Computed values

Within r2SCAN, a dilute Pt solute in La6Pd13Zn4 (space group Im-3m) (remark: it replaces Pd) is found to have a solution energy referenced to the solute chemical potential at saturation of -0.51 eV and a solute-induced volume change of -0.3 Å³ per solute atom.
An isolated P impurity in B20 FeSi was studied in r2SCAN (remark: it replaces Si), where its solution energy referenced to the solute chemical potential at saturation equals 0.43 eV and its solute-induced volume change equals -1.0 Å³ per solute atom.